Relaxed structures from a DFT study of the step O-H* + SiMe3(NEt2) → O-SiMe2(NEt2)* + CH4 on α-cristobalite SiO2(101) with 4.9 single silanols per nm²

They can include metastable forms, forms that only their symmetry keeps from distorting, and reference structures, such as a clean host or a free molecule. Many lattices were held, and may come from another functional. Learned potentials proposed many of the starting structures, and made any amorphous part.

A slab (6 C, 31 H, 1 N, 64 O and 33 Si atoms), relaxed in r2SCAN+rVV10 with the first 40 atoms held:
135
Lattice="12.8567 0 0 -2.0524 12.6918 0 0 0 23" pbc="T T F"
H 7.08 2.814 4.75
H 3.353 5.987 4.75
H -0.375 9.16 4.75
H 8.755 12.333 4.75
H 1.73 0.184 5.224
H 10.859 3.357 5.224
H 7.132 6.53 5.224
H 3.405 9.703 5.224
O 5.86 1.102 6.082
Si 6.589 2.542 6.105
O 2.133 4.275 6.082
Si 2.862 5.715 6.105
O 11.262 7.448 6.082
Si -0.866 8.888 6.105
O 7.535 10.621 6.082
Si 8.264 12.061 6.105
O 9.266 0.518 6.524
O 5.539 3.691 6.524
O 1.812 6.864 6.524
O 10.942 10.037 6.524
Si 2.254 0.294 6.593
O 0 2.816 6.648
Si 11.383 3.467 6.593
O 9.129 5.989 6.648
Si 7.656 6.64 6.593
O 5.402 9.162 6.648
Si 3.929 9.813 6.593
O 1.675 12.335 6.648
O 2.383 1.84 7.04
O 11.512 5.013 7.04
O 7.785 8.186 7.04
O 4.058 11.358 7.04
Si 5.232 0.017 7.095
Si 1.505 3.19 7.095
Si 10.634 6.363 7.095
Si 6.907 9.536 7.095
O 7.806 2.577 7.164
O 4.078 5.75 7.164
O 0.351 8.923 7.164
O 9.48 12.096 7.164
Si 9.107 1.721 7.601
O 10.409 2.677 7.616
Si 5.377 4.888 7.605
O 6.679 5.846 7.617
Si 1.652 8.069 7.612
O 2.958 9.018 7.615
Si 10.777 11.238 7.601
O -0.774 12.19 7.618
O 5.283 0.662 8.567
O 1.533 3.828 8.577
O 10.66 7.005 8.574
O 6.907 10.163 8.583
O 8.926 1.15 9.101
O 5.179 4.287 9.093
O 1.464 7.55 9.134
O 10.538 10.671 9.094
O 1.764 11.66 9.932
Si 4.587 0.392 9.99
O 0.056 2.171 9.985
Si 0.861 3.578 10.017
O 9.158 5.366 9.972
Si 9.971 6.768 10.008
Si 6.255 9.95 10.042
O 5.472 8.531 10.069
O 3.546 1.595 10.283
O 8.969 7.987 10.341
O -0.142 4.8 10.352
O 5.252 11.173 10.365
Si 9.39 1.386 10.634
Si 5.635 4.496 10.634
Si 11.05 10.871 10.617
Si 1.912 7.753 10.683
O -0.332 10.25 10.78
O 10.853 0.764 10.911
O 7.118 3.911 10.894
O 3.377 7.13 10.941
O 9.52 2.958 10.991
O 5.727 6.065 10.987
O -1.682 12.437 11.006
O 5.727 0.435 11.137
Si 12.405 1.128 11.126
Si 8.66 4.319 11.113
O 11.123 6.759 11.146
O 2.015 9.306 11.132
O 7.439 9.985 11.145
Si 1.185 10.7 11.117
O 2.014 3.565 11.155
Si 4.937 7.461 11.171
Si 3.333 2.675 11.472
Si -0.397 5.917 11.498
Si 8.745 9.102 11.498
Si 5.019 12.299 11.506
O 8.319 0.639 11.583
O 4.597 3.683 11.582
O 0.85 6.94 11.603
O 10.026 10.086 11.598
O 1.288 11.542 12.492
O -0.205 1.813 12.59
O 8.889 5.007 12.577
O 5.173 8.039 12.669
H 3.164 0.894 12.79
H 0.71 1.773 12.907
O 3.033 1.858 12.853
H 9.802 4.982 12.9
O -0.733 5.18 12.915
H 6.088 8.221 12.923
O 8.398 8.365 12.911
O 4.819 11.577 12.926
H -0.398 4.282 13.028
H 8.7 7.455 13.016
H 1.923 11.296 13.266
H 0.959 9.151 13.744
H 3.519 9.261 13.88
H 5.353 1.408 14.083
H 7.075 1.499 14.454
H 1.739 7.76 14.494
Si 4.309 11.86 14.462
C 1.545 8.829 14.608
N 2.751 11.047 14.634
C 6.142 0.991 14.717
C 2.87 9.568 14.705
H 5.783 10.069 15.295
H 3.768 0.007 15.375
H 0.794 11.213 15.359
H 6.554 11.648 15.424
H 0.93 8.959 15.502
H 3.381 9.266 15.63
C 5.607 11.116 15.558
C 1.782 11.627 15.586
H 5.91 1.247 15.755
H 5.343 11.159 16.618
C 2.105 11.411 17.058
H 2.164 10.348 17.306
H 3.057 11.874 17.332
H 1.326 11.854 17.683

A slab (6 C, 31 H, 1 N, 64 O and 33 Si atoms), relaxed in rev-vdW-DF2 with the first 40 atoms held:
135
Lattice="12.8567 0 0 -2.0524 12.6918 0 0 0 23" pbc="T T F"
H 7.08 2.814 4.75
H 3.353 5.987 4.75
H -0.375 9.16 4.75
H 8.755 12.333 4.75
H 1.73 0.184 5.224
H 10.859 3.357 5.224
H 7.132 6.53 5.224
H 3.405 9.703 5.224
O 5.86 1.102 6.082
Si 6.589 2.542 6.105
O 2.133 4.275 6.082
Si 2.862 5.715 6.105
O 11.262 7.448 6.082
Si -0.866 8.888 6.105
O 7.535 10.621 6.082
Si 8.264 12.061 6.105
O 9.266 0.518 6.524
O 5.539 3.691 6.524
O 1.812 6.864 6.524
O 10.942 10.037 6.524
Si 2.254 0.294 6.593
O 0 2.816 6.648
Si 11.383 3.467 6.593
O 9.129 5.989 6.648
Si 7.656 6.64 6.593
O 5.402 9.162 6.648
Si 3.929 9.813 6.593
O 1.675 12.335 6.648
O 2.383 1.84 7.04
O 11.512 5.013 7.04
O 7.785 8.186 7.04
O 4.058 11.358 7.04
Si 5.232 0.017 7.095
Si 1.505 3.19 7.095
Si 10.634 6.363 7.095
Si 6.907 9.536 7.095
O 7.806 2.577 7.164
O 4.078 5.75 7.164
O 0.351 8.923 7.164
O 9.48 12.096 7.164
Si 9.108 1.716 7.623
O 10.418 2.678 7.647
Si 5.378 4.884 7.627
O 6.688 5.847 7.649
Si 1.653 8.064 7.634
O 2.968 9.019 7.647
Si 10.778 11.233 7.624
O -0.765 12.191 7.649
O 5.289 0.671 8.578
O 1.535 3.839 8.588
O 10.663 7.016 8.585
O 6.908 10.172 8.595
O 8.913 1.135 9.132
O 5.165 4.269 9.123
O 10.524 10.657 9.125
O 1.449 7.534 9.165
Si 4.582 0.394 10.008
O 0.06 2.152 10.002
Si 0.852 3.581 10.034
O 9.158 5.351 9.991
Si 9.962 6.772 10.025
O 1.77 11.642 9.95
O 5.473 8.515 10.09
Si 6.246 9.953 10.061
O 3.515 1.595 10.292
O -0.178 4.799 10.362
O 8.934 7.989 10.352
O 5.219 11.176 10.38
Si 9.402 1.366 10.673
Si 5.645 4.469 10.673
Si 1.92 7.728 10.723
Si 11.061 10.846 10.656
O -0.319 10.195 10.804
O 10.865 0.709 10.94
O 7.132 3.852 10.922
O 9.569 2.945 11.04
O 5.776 6.046 11.035
O 3.387 7.072 10.966
O -1.637 12.418 11.057
O 5.716 0.463 11.178
Si 12.421 1.109 11.166
O 2.005 3.593 11.192
Si 8.674 4.301 11.152
O 11.111 6.789 11.184
Si 4.951 7.439 11.212
O 2.055 9.287 11.187
O 7.429 10.016 11.184
Si 1.199 10.682 11.156
Si 3.314 2.667 11.508
Si -0.418 5.909 11.536
Si 8.725 9.097 11.536
Si 5.005 12.296 11.548
O 8.324 0.63 11.644
O 4.602 3.664 11.642
O 0.853 6.919 11.664
O 10.032 10.067 11.658
O 1.286 11.544 12.536
O -0.2 1.814 12.638
O 8.89 5.007 12.626
O 5.171 8.027 12.723
H 3.126 0.851 12.809
O 2.983 1.826 12.886
O 8.348 8.341 12.949
H 0.727 1.772 12.957
H 9.814 4.976 12.954
O -0.785 5.151 12.952
H 8.654 7.419 13.046
H 6.1 8.193 12.984
O 4.794 11.556 12.97
H -0.453 4.238 13.054
H 1.915 11.288 13.334
H 0.925 9.12 13.801
H 3.498 9.238 13.931
H 5.319 1.419 14.145
H 7.062 1.511 14.49
Si 4.294 11.858 14.522
H 1.714 7.724 14.562
C 1.517 8.802 14.673
N 2.726 11.03 14.7
C 6.124 1.001 14.771
C 2.846 9.545 14.767
H 5.783 10.065 15.385
H 0.764 11.196 15.448
H 3.746 -0.001 15.46
H 6.566 11.658 15.455
H 0.897 8.935 15.574
C 5.614 11.127 15.621
H 3.365 9.238 15.697
C 1.763 11.611 15.669
H 5.911 1.259 15.822
H 5.362 11.205 16.691
C 2.101 11.388 17.142
H 2.164 10.317 17.39
H 3.061 11.856 17.415
H 1.318 11.832 17.777

A slab (6 C, 31 H, 1 N, 64 O and 33 Si atoms), relaxed in PBEsol with the first 40 atoms held:
135
Lattice="12.8567 0 0 -2.0524 12.6918 0 0 0 23" pbc="T T F"
H 7.08 2.814 4.75
H 3.353 5.987 4.75
H -0.375 9.16 4.75
H 8.755 12.333 4.75
H 1.73 0.184 5.224
H 10.859 3.357 5.224
H 7.132 6.53 5.224
H 3.405 9.703 5.224
O 5.86 1.102 6.082
Si 6.589 2.542 6.105
O 2.133 4.275 6.082
Si 2.862 5.715 6.105
O 11.262 7.448 6.082
Si -0.866 8.888 6.105
O 7.535 10.621 6.082
Si 8.264 12.061 6.105
O 9.266 0.518 6.524
O 5.539 3.691 6.524
O 1.812 6.864 6.524
O 10.942 10.037 6.524
Si 2.254 0.294 6.593
O 0 2.816 6.648
Si 11.383 3.467 6.593
O 9.129 5.989 6.648
Si 7.656 6.64 6.593
O 5.402 9.162 6.648
Si 3.929 9.813 6.593
O 1.675 12.335 6.648
O 2.383 1.84 7.04
O 11.512 5.013 7.04
O 7.785 8.186 7.04
O 4.058 11.358 7.04
Si 5.232 0.017 7.095
Si 1.505 3.19 7.095
Si 10.634 6.363 7.095
Si 6.907 9.536 7.095
O 7.806 2.577 7.164
O 4.078 5.75 7.164
O 0.351 8.923 7.164
O 9.48 12.096 7.164
Si 9.11 1.72 7.617
O 10.416 2.679 7.635
Si 5.379 4.886 7.621
O 6.685 5.849 7.637
Si 1.654 8.067 7.631
O 2.966 9.018 7.635
Si 10.779 11.236 7.62
O -0.766 12.191 7.637
O 5.288 0.65 8.582
O 1.539 3.829 8.586
O 10.67 7.008 8.581
O 6.888 10.159 8.599
O 8.934 1.164 9.134
O 5.186 4.285 9.122
O 10.535 10.686 9.13
O 1.461 7.563 9.17
Si 4.582 0.386 10.012
O 0.054 2.155 9.995
Si 0.856 3.573 10.029
O 9.127 5.371 9.97
Si 9.959 6.771 10.012
O 1.757 11.647 9.978
O 5.44 8.534 10.107
Si 6.239 9.952 10.071
O 3.529 1.598 10.275
O -0.163 4.796 10.348
O 8.953 8.002 10.324
O 5.241 11.187 10.414
Si 9.387 1.415 10.68
Si 5.622 4.495 10.68
Si 1.888 7.756 10.738
Si 11.033 10.876 10.672
O -0.346 10.252 10.855
O 10.847 0.787 10.997
O 9.528 2.99 11.048
O 7.111 3.92 10.979
O 5.71 6.068 11.043
O 3.354 7.129 11.023
O -1.696 12.44 11.092
O 5.716 0.463 11.174
Si 12.41 1.153 11.188
O 2.005 3.579 11.182
Si 8.658 4.355 11.161
O 11.1 6.765 11.171
Si 4.921 7.472 11.238
O 1.993 9.306 11.223
O 7.425 9.993 11.183
Si 1.175 10.718 11.199
Si 3.313 2.655 11.493
Si -0.427 5.894 11.52
Si 8.725 9.082 11.522
O 8.31 0.67 11.636
O 4.587 3.664 11.63
Si 5.01 12.321 11.559
O 0.824 6.921 11.655
O 10.008 10.073 11.654
O -0.157 1.885 12.633
O 8.93 5.088 12.61
O 1.299 11.582 12.568
O 5.194 8.051 12.739
H 3.12 0.824 12.772
H 0.789 1.846 12.903
O 2.971 1.804 12.857
O -0.805 5.118 12.919
H 9.874 5.057 12.889
O 8.356 8.291 12.913
H -0.507 4.186 12.98
H 8.63 7.351 12.956
H 6.139 8.203 12.958
O 4.808 11.622 13.001
H 1.939 11.319 13.39
H 0.962 9.115 13.842
H 3.524 9.281 13.973
H 5.258 1.454 14.173
H 6.997 1.584 14.541
Si 4.279 11.919 14.537
H 1.757 7.763 14.676
C 1.551 8.844 14.733
N 2.712 11.076 14.691
C 6.068 1.047 14.803
C 2.863 9.603 14.798
H 3.731 0.038 15.449
H 5.754 10.135 15.426
H 0.76 11.226 15.449
H 6.52 11.737 15.534
H 0.922 9.013 15.624
H 3.392 9.339 15.737
C 5.568 11.195 15.666
C 1.759 11.65 15.663
H 5.836 1.281 15.856
H 5.28 11.262 16.729
C 2.108 11.434 17.127
H 2.177 10.362 17.378
H 3.069 11.906 17.393
H 1.329 11.875 17.771
